Calculated properties

indium aluminum carbide InAl$_{2}$C in P6$_{3}$/mmc, No. 194, (10$\bar{1}$0) surface, 13.5 Å slab | HISS | work function: 3.55 eV
FePt2 in I41/amd, (001) surface, 5.7 Å film | PET-OMat-S (machine-learned potential) | surface energy: 2.26 J/m²
intermetallic MnNi$_{3}$ in P6$_{3}$/mmc, No. 194, Fe$_\text{Mn}$, 1 out of 6 | HSE03 (remark: doubtful: the cell isn't fully relaxed) | density of states within about 0.4 eV of the Fermi level: 0.337 states/eV per atom | spin polarisation near the Fermi level: -39.56 % | net spin moment of the cell: 38.18 μB | largest spin moment on one atom: 4.051 μB
intermetallic Pd$_{5}$AuIn$_{4}$ in P4/mmm, No. 123 | r2SCAN | lattice constant a: 3.267 Å | lattice constant c: 16.08 Å
Hf2Zr2NbS10 in P3m1, Se substituting for S (site 4 of 10), 1 in 30 | rVV10 | density of states within about 0.4 eV of the Fermi level: 0.236 states/eV per atom
intermetallic CaMg$_{5}$AlIn in C2/c, No. 15 | HSE06 | computed band gap: 0.00 eV
Li$_{12}$Cu$_{3}$Se$_{2}$Br$_{13}$ in Cm, No. 8, far configuration | r²SCAN+D3(BJ) (remark: doubtful: the moment doesn't fit the electron count, so bands are partly filled on this k-mesh) | computed widest gap near the Fermi level: 2.609 eV | computed gap between filled and empty levels: 0.000 eV
V$_{2}$AlC (vanadium aluminum carbide), slab model of the (11$\bar{2}$0) surface, ca. 7 Å thick, in the ordered crystal's own setting | PBEsol | density of states within about 0.2 eV of the Fermi level: 0.752 states/eV per atom